Computed values

Compound; Theory; Energy from the start [eV]
SiC: 4H-SiC with 2 N added and 3 C removed, in charge state +2, structure eb425d; PBEsol; 0.01